| Formula | Functional | Most stable charge with Fermi level in mid gap [e] |
|---|---|---|
| N on Se's site in free-standing monolayer WSe2 (2H) under 2% biaxial compression | r2SCAN+rVV10 | -1 |
| N-site Si substitutional in a freestanding hexagonal BN sheet | rev-vdW-DF2 | 0.00 |